DFT results

compound, space group, functional, bulk modulus [GPa], measured
Ga3AuLa, "I4mm, tetragonal", DFT-r2SCAN, 89, -
wurtzite-stannite CdCu2GeS4, -, DFT-r2SCAN, 76, -
Al2SnO4, Ama2, DFT-r2SCAN, 65, -
Fe2ScYGe2C, "Cm, monoclinic", DFT-r2SCAN, 114, -
Ta3Sr4O10, "I4/mmm, tetragonal", DFT-r2SCAN, 172, -
vacancy-ordered double perovskite Cs2SnCl6, Fm-3m, r2SCAN+rVV10, 16, -
WV4Zr, "F-43m, cubic", DFT-r2SCAN, 192, -
Ir3TaY2, "P63/mmc, hexagonal", DFT-r2SCAN, 189, -
Sn3Pd4Mg, "I4/mmm, tetragonal", DFT-r2SCAN, 119, -
Ti2Rh5Ge, Pbam, DFT-r2SCAN, 237, -
Al4Ga4Mn4Y, "I4/mmm, tetragonal", DFT-r2SCAN, 82, -
ScY2SbO7, "Imma, orthorhombic", DFT-r2SCAN, 180, -
In2ZnHf, "P4/mmm, tetragonal", DFT-r2SCAN, 96, -
CaTiTeO6, P312, DFT-r2SCAN, 111, -
CoFe5Si2, "P-4m2, tetragonal", DFT-r2SCAN, 187, -
Mg2ZnBN3, P63/mmc, DFT-r2SCAN, 119, -
Cu6ScY2, "P6/mmm, hexagonal", DFT-r2SCAN, 90, -
GaAuSr2, "P21/m, monoclinic", DFT-r2SCAN, 36, -
Nb7Se12, "C2/m, monoclinic", r2SCAN+rVV10, 58, -
Cu4PtSc5, "P4/mmm, tetragonal", DFT-r2SCAN, 104, -
NH4AlF4, P42/mbc, r2SCAN+rVV10, 61, -
IrAsS, Pmn21, DFT-r2SCAN, 173, -
AuPd2Ni3Se8, "R3m, rhombohedral", DFT-r2SCAN, 92, -
In4PtPd3, "R3, rhombohedral", DFT-r2SCAN, 132, -
OsLa6I10, "P-1, triclinic", r2SCAN+rVV10, 17, -
TbPS, "Pnma, orthorhombic", DFT-r2SCAN, 88, -
ZnCu2Ir, "P4/mmm, tetragonal", DFT-r2SCAN, 198, -
Bi3Ga2In4, "P-1, triclinic", r2SCAN+rVV10, 37, -
Cu4RbSe3, "P4/mmm, tetragonal", DFT-r2SCAN, 45, -
AuIrBa2N, "P4/mmm, tetragonal", r2SCAN+rVV10, 75, -
WCuO4, "P-1, triclinic", DFT-r2SCAN, 84, bulk modulus 139 GPa
ZrIn3Y3Se8, "R-3m, rhombohedral", r2SCAN+rVV10, 37, -